* V2Se (P4/nmm): r2SCAN+D3(BJ) (remark: without LO-TO splitting) highest zone-center phonon frequency 335 cm⁻¹
* IrPt3Rh4 (R-3m), at 1.5 GPa: DFT-r2SCAN density of states within about 0.2 eV of the Fermi level 1.452 states/eV per atom
* V2Zr4CN5 (P3m1): mBEEF (remark: doubtful: it includes the strain energy of another functional's geometry) formation energy -1.24 eV per atom
* PtPdSr2Ge6 (Amm2): DFT-PBEsol volume 20.2 Å³ per atom
* La2O2Te (I4/mmm): HSE06+BSE (remark: doubtful) binding energy of the lowest direct exciton 0.347 eV, energy of the lowest bright exciton 2.568 eV
* Pb5SSe3Te (I4mm): MN15-L mean electron effective mass 0.43 electron masses
* ZnMg2PbSe4 (Pm), using the PbCd2ZnSe4 cell parameters: B1WC calculated smallest direct gap 2.361 eV
* In4As3Sb (P3m1): DFT-PBEsol (remark: without LO-TO splitting) highest zone-center phonon frequency 212 cm⁻¹